DFT results

crystal  system  functional  remark  Co 2p3/2 BE shift from the substrate signal [eV]
clean (0001) surface of cobalt  surface Co atom (bonded to 9 Co, and to P of the adsorbate; level with the adsorbate-free surface's top heavy atom; one of 3 alike) beside reacted PCl3 (split into P (on Co) and 3 × Cl (on Co)), at a coverage of 1.19/nm²  PBEsol ΔSCF on r2SCAN+rVV10 geometries  its lab check passed, but had no case like this; other products may be lower; about the mean of a spin-split line  -0.08